Simulation summary

Formula  Space group  Case  Functional  Atomic volume [Å3/atom]
SrMgSe2  R-3m  +1.5% biaxial strain in the (0001) plane  GGA-PBE  26.3